DFT results

We ran r²SCAN on (210) cleavage of cubic CoSi₂ (Fm3̄m, no. 225) (fluorite-type structure, cut between atomic planes 0.59 Å apart, with Co outermost on one side and Si on the other) (remark: r2SCAN probably overstates the clean faces' magnetism) and found that its normal traction Tn at rigid opening δ = 0.15 Å is 17.8 GPa, its normal traction Tn at rigid opening δ = 0.3 Å is 27.0 GPa, its normal traction Tn at rigid opening δ = 0.45 Å is 30.6 GPa, its normal traction Tn at rigid opening δ = 0.52 Å is 31.2 GPa, its normal traction Tn at rigid opening δ = 0.6 Å is 30.6 GPa and its normal traction Tn at rigid opening δ = 0.8 Å is 28.1 GPa.
When (110) cleavage of cubic RhSi (P2₁3, no. 198) (B20 structure, cut between atomic planes 0.44 Å apart, with Si outermost on both sides) is calculated with r²SCAN, the normal traction Tn at rigid opening δ = 1.05 Å is 19.2 GPa, the normal traction Tn at rigid opening δ = 1.4 Å is 9.42 GPa, the normal traction Tn at rigid opening δ = 1.9 Å is 4.02 GPa, the normal traction Tn at rigid opening δ = 2.6 Å is 1.86 GPa and the normal traction Tn at rigid opening δ = 3.6 Å is 0.67 GPa.
When cleavage fracture on a (0001) plane decorated with Al_Ru substitutional defects in hexagonal Ru (P6₃/mmc, no. 194) (5.26 Al per nm² or 1 per 3 primitive cells of the plane, neutral cell, cut between atomic planes 2.13 Å apart) is calculated with r²SCAN, the normal traction Tn at rigid opening δ = 0.25 Å is 29.1 GPa, the normal traction Tn at rigid opening δ = 0.45 Å is 35.3 GPa, the normal traction Tn at rigid opening δ = 0.5 Å is 35.5 GPa, the normal traction Tn at rigid opening δ = 0.65 Å is 34.2 GPa, the normal traction Tn at rigid opening δ = 0.9 Å is 28.8 GPa and the normal traction Tn at rigid opening δ = 1.4 Å is 17.0 GPa.
When cleavage on the (001) plane of CuAl2 (I4/mcm) (C16 structure, cut between atomic planes 1.20 Å apart, with Cu outermost on one side and Al on the other) is calculated with r²SCAN, the normal traction Tn at rigid opening δ = 0.15 Å is 10.6 GPa, the normal traction Tn at rigid opening δ = 0.3 Å is 16.3 GPa, the normal traction Tn at rigid opening δ = 0.45 Å is 18.7 GPa, the normal traction Tn at rigid opening δ = 0.52 Å is 19.0 GPa, the normal traction Tn at rigid opening δ = 0.6 Å is 18.7 GPa and the normal traction Tn at rigid opening δ = 0.8 Å is 16.9 GPa.
We ran r²SCAN on cleavage fracture along a (111) sheet of H_i defects in cubic Ir (Fm3̄m, no. 225) (5.21 H per nm² or 1 per 3 primitive cells of the plane, neutral cell, cut between atomic planes 2.22 Å apart) and found that its normal traction Tn at rigid opening δ = 0.25 Å is 30.4 GPa, its normal traction Tn at rigid opening δ = 0.45 Å is 34.3 GPa, its normal traction Tn at rigid opening δ = 0.65 Å is 30.5 GPa, its normal traction Tn at rigid opening δ = 0.9 Å is 22.8 GPa, its normal traction Tn at rigid opening δ = 1.4 Å is 10.7 GPa and its normal traction Tn at rigid opening δ = 2.2 Å is 3.05 GPa.
When (101̄0) cleavage of hexagonal Zr (P6₃/mmc, no. 194) (cut between atomic planes 1.87 Å apart) is calculated with r²SCAN (remark: r2SCAN probably overstates the clean faces' magnetism), the normal traction Tn at rigid opening δ = 1.4 Å is 14.3 GPa, the normal traction Tn at rigid opening δ = 1.9 Å is 10.2 GPa, the normal traction Tn at rigid opening δ = 2.6 Å is 5.66 GPa and the normal traction Tn at rigid opening δ = 3.6 Å is 1.66 GPa.
We ran r²SCAN on cleavage fracture on a (111) plane decorated with Sc_Rh substitutional defects in cubic Rh (Fm3̄m, no. 225) (4.0 Sc per nm² or 1 per 4 primitive cells of the plane, neutral cell, cut between atomic planes 2.19 Å apart) (remark: r2SCAN probably overstates the clean faces' magnetism) and found that its normal traction Tn at rigid opening δ = 2.2 Å is 5.36 GPa.
When (311) cleavage of cubic Pt (Fm3̄m, no. 225) (cut between atomic planes 1.19 Å apart) is calculated with r²SCAN (remark: a lower, probably false magnetic state was set aside), the normal traction Tn at rigid opening δ = 0.15 Å is 15.6 GPa, the normal traction Tn at rigid opening δ = 0.3 Å is 23.7 GPa, the normal traction Tn at rigid opening δ = 0.45 Å is 26.8 GPa, the normal traction Tn at rigid opening δ = 0.55 Å is 27.3 GPa, the normal traction Tn at rigid opening δ = 0.6 Å is 27.2 GPa and the normal traction Tn at rigid opening δ = 0.8 Å is 25.4 GPa.